* diamond cubic Si (Fd$\bar{3}$m, #227), vacancy–F complex (V$_\text{Si}$–F$_\text{i}$), charge -1, spin 1, about C3v symmetry, nucleus: Si with 4 Si at 2.36 to 2.37 Å, 2.36 Å from the atom with the most spin, mean of 6 alike: r²SCAN on HSE06 geometries net unpaired spin inside the atomic Voronoi polyhedron 0.036 electrons